Simulation summary

When a W dopant on a Fe site in Mn-Fe-Al compound MnFe₂Al (space group I4/mmm, #139) (substituted fraction x = 1/16) is calculated with BEEF-vdW (remark: doubtful: the moment doesn't fit the electron count, so bands are partly filled on this k-mesh), the total spin magnetic moment of the cell is 1.099 Bohr magnetons and the largest local spin magnetic moment μ_spin is 2.257 Bohr magnetons.